Q: What does PBEsol give for Cd4AsSe2I (space group C2)?
A: The volume per atom is 30.2 Å³/atom.

Q: What does GLLB-SC give for rhombohedral Na4CdAs2 (space group R-3m)?
A: The computed band gap is 1.73 eV.

Task: estimate the HSE12s result for tetragonal Ti2MnCdC (space group P4/mmm).
Answer: computed band gap 0.00 eV

Task: estimate the HSE06 result for monoclinic SnGeSSe (space group P2/m).
Answer: computed band gap 0.00 eV

Task: estimate the r2SCAN result for orthorhombic SrCaPb2Te4 (space group Cmmm).
Answer: volume per atom 35.1 Å³/atom

Task: estimate the PBEsol result for monoclinic Lu2Si2Se7 (space group C2/m).
Answer: conduction-band effective mass 0.28 m_e

Q: What does N12 give for rhombohedral Ca4HgPb2 (space group R-3m)?
A: The E_form is -0.39 eV per atom.

Q: What does PBEsol give for Ag2CdSnSe3Te (space group Cm)?
A: The lowest zone-centre optic mode frequency (negative when imaginary) is 26.32 cm^-1.